DFT results

We ran AM05 on CsCl-type VRu and found that its density of states within about 0.4 eV of the Fermi level is 1.694 states/eV per atom. When a neutral vacancy on the N sublattice (VN) in ScTiN (Pnma) (24-atom supercell) is calculated with PBEsol, the density of states within about 0.4 eV of the Fermi level is 0.854 states/eV per atom. We ran HSE06 on a (001)-oriented surface of RhAsS (P213) (8.6 Å slab) and found that its electron affinity is 4.7 eV. When B replacing C (BC) (4-fold site) in GeSi3C3Sn (Amm2) (on 1 of 12 sublattice sites) is calculated with r2SCAN+D3(BJ)-ATM, the density of states within about 0.4 eV of the Fermi level is 0.060 states/eV per atom. We ran MACE-MPA-0 (machine-learned potential) on a (100)-oriented surface of Si7C (I-42m) (10.3 Å slab) and found that its surface energy is 1.4 J/m². When lanthanum tantalate (I41/a) is calculated with vdW-DF2 (remark: doubtful: it includes the strain energy of another functional's geometry), the formation energy is -3.6 eV per atom. When a (10-10)-oriented surface of In2AlAs3 (P-3m1) (6.8 Å slab) is calculated with HSE06, the work function is 4.3 eV. When a neutral Hf vacancy (site 3 of 3) in Hf5TiC2N4 (P-3m1) (36-atom cell) is calculated with r2SCAN+SOC, the density of states within about 0.4 eV of the Fermi level is 0.231 states/eV per atom. When a (110)-oriented surface of Y3Cu (P4/mmm) (12.2 Å slab) is calculated with LDA (remark: doubtful: it includes the strain energy of another functional's geometry), the surface energy is 1.2 J/m². We ran vdW-DF2 on a (100)-oriented surface of MnAuZn2 (I-4m2) (4.0 Å slab) (remark: doubtful) and found that its spin polarisation near the Fermi level is -38.95 %. We ran LDA on BaIrRh2In4 (R-3m) and found that its density of states within about 0.2 eV of the Fermi level is 0.533 states/eV per atom. When the (001) surface of Sc2ZrN3 (Immm) (19.1 Å film) is calculated with MS-B86bl, the work function is 1.8 eV. When N replacing O (NO) (3-fold site) in glaserite-type K3NaMo2O8 (P-3m1) (on 1 of 24 sublattice sites) is calculated with PBEsol, the substitution energy is 5.3 eV. When a (100) film of Sr2ZnPAs (about 14 Å thick (on the ordered crystal's own axes), with N for the outermost P) is calculated with PBEsol, the ionization energy is 2.6 eV. When a (010)-oriented surface of Zr3N2 (Immm) (9.0 Å slab) is calculated with r²SCAN, the work function is 3.1 eV. When a (001)-oriented surface of Zn3In (Cmcm) (8.4 Å slab) is calculated with HSE06 (remark: doubtful: it includes the strain energy of another functional's geometry), the surface energy is 0.6 J/m². When a sheet of NbSe2Cl2 (P-1) (2 layers) is calculated with LDA, the electron effective mass is 2.21 electron masses. We ran optB88-vdW on Hf5Si4 (P41212) (remark: doubtful: it includes the strain energy of another functional's geometry) and found that its formation energy is -0.7 eV per atom. We ran OFR2 on a (100)-oriented surface of silver aluminum sulfide (Pna21) (9.9 Å slab) (remark: doubtful: it includes the strain energy of another functional's geometry) and found that its surface energy is 0.5 J/m². When Sc2Sb2SeS5 (Pm) is calculated with LDA, the volume is 22 Å³ per atom. We ran MVS on Ag6Ni2RhAu3 (Cmmm) and found that its density of states within about 0.4 eV of the Fermi level is 0.887 states/eV per atom. When a neutral vacancy on the Cl sublattice (VCl) (4-fold site) in a sheet of LiZnCl3 (40-atom supercell) is calculated with r2SCAN+rVV10, the net spin moment of the cell is 1 μB and the largest spin moment on one atom is 0.218 μB. When NbV2Cr21 (C2/m) is calculated with r²SCAN (remark: doubtful: the reference from which the result counts may be unsound), the formation energy is 0.2 eV per atom. When a neutral vacancy on the Pt sublattice (VPt) (7-fold site) in Ba3Pt7Cu2 (R-3m) (36-atom supercell) is calculated with HSE06, the density of states within about 0.4 eV of the Fermi level is 0.257 states/eV per atom. When F replacing O (FO) (next to 3 Na, 2 Ni and 1 Pb) in Na2NiPbO4 (P2/m) (25% F-doped) is calculated with mTASK, the net spin moment of the cell is 1 μB and the largest spin moment on one atom is 0.318 μB. We ran r²SCAN on W replacing Ti (WTi) (site 2 of 2) in Ta5Ti3C8 (C222) (on 1 of 6 sublattice sites) and found that its density of states within about 0.4 eV of the Fermi level is 0.300 states/eV per atom. We ran r2SCAN+D3(BJ) on a neutral vacancy on the Ti sublattice (VTi) (next to 3 C and 3 N) in HfTi3C2N2 (R-3m) (32-atom supercell) and found that its density of states within about 0.4 eV of the Fermi level is 0.256 states/eV per atom. We ran r²SCAN on In4Al2B2Sb7As (Imm2) and found that its density of states within about 0.4 eV of the Fermi level is 0.110 states/eV per atom and its energy of mixing from In2AlBAs4 and In2AlBSb4 in the Amm2 structure is 47.61 meV/atom. When O replacing S (OS) in BaAu2SnS4 (I222) (on 1 of 16 sublattice sites) is calculated with r2SCAN+D3(BJ) (remark: doubtful: it includes the strain energy of another functional's geometry), the substitution energy is -0.6 eV. We ran r2SCAN+D3(BJ) on a (110)-oriented surface of Sc5Ag4Zn (P4/mmm) (9.5 Å slab) and found that its work function is 3.7 eV. When a neutral Ti-on-Nb antisite in TiNbMo6 (P4/mmm) (32-atom cell) is calculated with HISS, the density of states within about 0.4 eV of the Fermi level is 0.578 states/eV per atom. We ran HSE06 on a neutral I-on-Pt antisite defect (IPt) in a sheet of AcPtI (24-atom supercell) (remark: doubtful) and found that its work function is 4.4 eV.